one-shot HSE06 on r²SCAN+rVV10 orbitals and geometries gives a free-standing (011) film of 12 cation layers cut from polar orthorhombic (Pca21) Hf0.5Zr0.5O2 (polar axis c, Hf and Zr in alternate planes, with 3 H2O taken up on each face and 1 × (H⁺ taken off on the positive face and H⁺ added on the negative face) per 37 Å² cell) (remark: not checked against measurements; some molecules are loosely bound and turn easily; sensitive to the arrangement of H; the k-mesh can miss a band edge) an electron affinity (polarization's positive face) of 1.04 eV. r²SCAN+rVV10 gives a free-standing (-101) film of 8 cation layers cut from monoclinic (P21/c) ZrO2 (with 3 NH3 taken up on each face per 35 Å² cell) (remark: not checked against measurements; the lowest empty level may be a vacuum state; sensitive to the arrangement of H; the k-mesh can miss a band edge) an electron affinity (mean of both faces) of 0.58 eV. r²SCAN+rVV10 gives a free-standing (011) film of 3 cation layers cut from non-polar orthorhombic (Pbcn) HfO2 (indexed on a 4.9 × 5.7 × 5.2 Å cell, bare) (remark: not checked against measurements; it may have no barrier to the lower form; only metastable; the k-mesh can miss a band edge) an electron affinity (from the bulk band edge, face with the higher vacuum level) of 1.76 eV and an electron affinity (from the bulk band edge, face with the lower vacuum level) of 1.62 eV.